DFT results

| crystal | space group | functional | result |
|---|---|---|---|
| Tl$_2$CrZr$_2$Se$_6$ | C2/m, No. 12 | r2SCAN+rVV10 | maximum sphere-projected spin moment 3.37 μB |
| Sr$_2$RhTaO$_6$ | Fm$\bar{3}$m, No. 225 | r2SCAN | EFG tensor eigenvalue V$_{zz}$ for Sr 0.00 ×10²¹ V/m²; EFG tensor eigenvalue V$_{zz}$ for Rh 0.00 ×10²¹ V/m²; EFG tensor eigenvalue V$_{zz}$ for Ta 0.00 ×10²¹ V/m²; EFG tensor eigenvalue V$_{zz}$ for O 7.06 ×10²¹ V/m²; η of the EFG at O 0.00; abs(C$_Q$) for O 4.37 MHz |
| Ti$_2$Mn$_2$Sn | Cmmm, No. 65 | r2SCAN | color coordinate L* 76; redness (a*) 0.00; CIELAB b* -1; chroma in the CIE L*a*b* colour space 1 |
| LaMoO$_4$F (lanthanum fluoride molybdate) | P2$_1$/c, No. 14 | r2SCAN shifted to the HSE06 gap | 589 nm refractive index along an indicatrix axis inclined at 30° to a 1.92; refractive index at 589 nm at 52° to the c axis 1.96; n (E ∥ b, λ = 589 nm) 1.97 |
| Y$_4$CS | P2/m, No. 10 | r2SCAN | EFG tensor eigenvalue V$_{zz}$ for C 0.30 ×10²¹ V/m²; η of the EFG at C 0.31; EFG tensor eigenvalue V$_{zz}$ for S 0.98 ×10²¹ V/m²; η of the EFG at S 0.60; abs(C$_Q$) for S 1.64 MHz; highest nuclear quadrupole resonance frequency of sulfur 0.870 MHz |
| Gd$_{10}$S$_{19}$ | P4$_2$/n, No. 86 | r2SCAN | electron effective mass in the ab plane 0.37 m₀; electron effective mass along [001] 0.75 m₀ |
| Sr$_4$GaON$_3$ | Pbca, No. 61 | HSE06 | calculated E$_g$ (direct) 2.29 eV; calculated E$_g$ (with SOC) 2.27 eV |
| Mg$_3$Ag$_2$Al | P4/mmm, No. 123 | r2SCAN | Ag 4d PDOS at E$_F$ (states/eV/Ag atom) 0.025; Al 3p PDOS at E$_F$ (states/eV/Al atom) 0.37 |
| BaAg$_2$InSn | Imm2, No. 44 | r2SCAN | bulk resistivity times mean free path along the axis where the product is largest 23.3 ×10⁻¹⁶ Ω m² |
| Ag5Au | P-62m | r2SCAN | color coordinate L* 96; redness (a*) -3; CIELAB b* 10; chroma in the CIE L*a*b* colour space 10 |
| BaSO3 | P21/m | HSE06 | calculated electronic band gap 5.85 eV |
| Zr$_4$CoAl | P4/mcc, No. 124 | r2SCAN | log-log slope of magnetic moment versus volume 3.55; bulk modulus −V(∂P/∂V) 108 GPa |